crystal & space group & case & theory & remark & substitution energy [eV] \\
\hline
NaK$_2$SbCl$_6$ & R3 & cesium dopant on a potassium site (CsK) (site 2 of 2), 1 out of 8 & HSE & doubtful: it includes the strain energy of another functional's geometry & -0.1 \\
Ti3WZn2 & P4/mmm & Hg substituting for Zn, 1 in 8 & HSE & - & 0.1 \\